Simulation summary

Q: What does r2SCAN give for MnRh4In3 (P4/mmm)?
A: The plasma frequency is 4.09 eV, the rms Fermi velocity is 7.38 ×10⁵ m/s, the resistivity times mean free path is 23.9 ×10⁻¹⁶ Ω m², the lowest plasma frequency is 4.00 eV, the highest plasma frequency is 4.14 eV and the resistivity times mean free path along best axis is 23.4 ×10⁻¹⁶ Ω m².

Task: estimate the r2SCAN result for La6MgNi2 (Immm).
Answer: plasma frequency 1.95 eV, rms Fermi velocity 2.28 ×10⁵ m/s, resistivity times mean free path 32.0 ×10⁻¹⁶ Ω m², lowest plasma frequency 1.85 eV, highest plasma frequency 2.13 eV and resistivity times mean free path along best axis 26.8 ×10⁻¹⁶ Ω m²

Q: What does r2SCAN+rVV10 give for CuTa2Se6 (C2/m)?
A: The plasma frequency is 2.16 eV, the rms Fermi velocity is 2.98 ×10⁵ m/s, the resistivity times mean free path is 35.6 ×10⁻¹⁶ Ω m², the lowest plasma frequency is 1.06 eV, the highest plasma frequency is 3.23 eV and the resistivity times mean free path along best axis is 18.8 ×10⁻¹⁶ Ω m².

Task: estimate the r2SCAN result for La8RuZn2 (C2/m).
Answer: plasma frequency 2.43 eV, rms Fermi velocity 2.48 ×10⁵ m/s, resistivity times mean free path 22.5 ×10⁻¹⁶ Ω m², lowest plasma frequency 2.30 eV, highest plasma frequency 2.57 eV and resistivity times mean free path along best axis 20.9 ×10⁻¹⁶ Ω m²

Q: What does r2SCAN give for Nb4Ru5Ir4 (I4/m)?
A: The plasma frequency is 3.31 eV, the rms Fermi velocity is 3.20 ×10⁵ m/s, the resistivity times mean free path is 15.9 ×10⁻¹⁶ Ω m², the lowest plasma frequency is 2.86 eV, the highest plasma frequency is 4.05 eV and the resistivity times mean free path along best axis is 10.2 ×10⁻¹⁶ Ω m².

Task: estimate the r2SCAN+rVV10 result for CrGeTe6 (C2/m).
Answer: plasma frequency 1.98 eV, rms Fermi velocity 3.68 ×10⁵ m/s, resistivity times mean free path 51.8 ×10⁻¹⁶ Ω m², lowest plasma frequency 1.00 eV, highest plasma frequency 2.94 eV and resistivity times mean free path along best axis 25.5 ×10⁻¹⁶ Ω m²

Task: estimate the r2SCAN+rVV10 result for V2TeSe3 (P-6m2).
Answer: plasma frequency 0.74 eV, rms Fermi velocity 2.07 ×10⁵ m/s, resistivity times mean free path 200 ×10⁻¹⁶ Ω m², lowest plasma frequency 0.03 eV, highest plasma frequency 0.90 eV and resistivity times mean free path along best axis 133 ×10⁻¹⁶ Ω m²

Q: What does r2SCAN give for AgZn2Ga (Imm2)?
A: The plasma frequency is 7.96 eV, the rms Fermi velocity is 11.5 ×10⁵ m/s, the resistivity times mean free path is 9.71 ×10⁻¹⁶ Ω m², the lowest plasma frequency is 7.53 eV, the highest plasma frequency is 8.75 eV and the resistivity times mean free path along best axis is 8.18 ×10⁻¹⁶ Ω m².

Task: estimate the r2SCAN result for Y5PdIn2 (Pbam).
Answer: plasma frequency 1.84 eV, rms Fermi velocity 2.26 ×10⁵ m/s, resistivity times mean free path 35.1 ×10⁻¹⁶ Ω m², lowest plasma frequency 1.48 eV, highest plasma frequency 2.03 eV and resistivity times mean free path along best axis 30.2 ×10⁻¹⁶ Ω m²

Q: What does r2SCAN give for SmIr2Si2 (P4/nmm)?
A: The plasma frequency is 4.09 eV, the rms Fermi velocity is 4.83 ×10⁵ m/s, the resistivity times mean free path is 15.5 ×10⁻¹⁶ Ω m², the lowest plasma frequency is 2.34 eV, the highest plasma frequency is 4.73 eV and the resistivity times mean free path along best axis is 12.2 ×10⁻¹⁶ Ω m².

Q: What does r2SCAN give for Hf3Ni2Si4 (C2/m)?
A: The plasma frequency is 2.76 eV, the rms Fermi velocity is 3.69 ×10⁵ m/s, the resistivity times mean free path is 25.7 ×10⁻¹⁶ Ω m², the lowest plasma frequency is 2.47 eV, the highest plasma frequency is 3.19 eV and the resistivity times mean free path along best axis is 19.8 ×10⁻¹⁶ Ω m².

Q: What does r2SCAN give for TiCo6Al5 (Cmmm)?
A: The plasma frequency is 3.84 eV, the rms Fermi velocity is 5.16 ×10⁵ m/s, the resistivity times mean free path is 17.6 ×10⁻¹⁶ Ω m², the lowest plasma frequency is 2.32 eV, the highest plasma frequency is 4.60 eV and the resistivity times mean free path along best axis is 12.4 ×10⁻¹⁶ Ω m².

Task: estimate the r2SCAN result for Mg2CoSn2 (C2/c).
Answer: plasma frequency 3.21 eV, rms Fermi velocity 4.21 ×10⁵ m/s, resistivity times mean free path 21.8 ×10⁻¹⁶ Ω m², lowest plasma frequency 2.34 eV, highest plasma frequency 3.80 eV and resistivity times mean free path along best axis 16.9 ×10⁻¹⁶ Ω m²

Q: What does r2SCAN give for Ca2MgGa6 (P-3m1)?
A: The plasma frequency is 4.81 eV, the rms Fermi velocity is 7.19 ×10⁵ m/s, the resistivity times mean free path is 16.2 ×10⁻¹⁶ Ω m², the lowest plasma frequency is 3.66 eV, the highest plasma frequency is 5.29 eV and the resistivity times mean free path along best axis is 13.9 ×10⁻¹⁶ Ω m².

Task: estimate the r2SCAN result for antiperovskite Mn3InN.
Answer: plasma frequency 4.31 eV, rms Fermi velocity 4.32 ×10⁵ m/s, resistivity times mean free path 12.3 ×10⁻¹⁶ Ω m² and spin polarisation of current 18 %

Task: estimate the r2SCAN result for LaMgPt2 (R-3m).
Answer: plasma frequency 4.28 eV, rms Fermi velocity 6.97 ×10⁵ m/s, resistivity times mean free path 19.8 ×10⁻¹⁶ Ω m², lowest plasma frequency 3.40 eV, highest plasma frequency 4.66 eV and resistivity times mean free path along best axis 16.9 ×10⁻¹⁶ Ω m²